Simulation summary

Within r²SCAN+rVV10, NaAuBaTeSe (space group P2) (remark: doubtful: it includes the strain energy of another functional's geometry) is found to have a mixing energy relative to NaAuBaSe<sub>2</sub> and NaAuBaTe<sub>2</sub> in the P2/c structure of 7.272 meV atom⁻¹.